Calculated properties

| Crystal | System | Theory | Displacement of the most displaced sheet atom [Å] | Total magnetization [μ_B] |
|---|---|---|---|---|
| one N2 molecule on free-standing nanoporous graphene (one C6 ring removed, 6 edge atoms each passivated by one H) | noncovalently adsorbed | r2SCAN+rVV10 | 0.16 | 0.00 |